Computed values

Calculations on the gas-phase oxidative addition NbHCp2 + SiH4 → NbH2(SiH3)Cp2 with PBE0-D3(BJ) on a saddle from the learned potential OrbMol-v2 (remark: not checked against measurements; DFT didn't confirm this saddle) yield a transition-state electronic energy relative to the separated reactants (triplet path, step 1 of 2) of 90.8 kJ/mol and a transition-state electronic energy relative to the separated reactants (triplet path, step 2 of 2) of 105.7 kJ/mol.
Calculations on the gas-phase ligand exchange RuF5 + Al(CH3)2Cl → RuClF4 + Al(CH3)2F with r2SCAN-D4 on a saddle from the learned potential OrbMol-v2 (remark: not checked against measurements; DFT didn't confirm this saddle) yield a transition-state electronic energy relative to the separated reactants (quartet path, step 2 of 2) of -162.5 kJ/mol.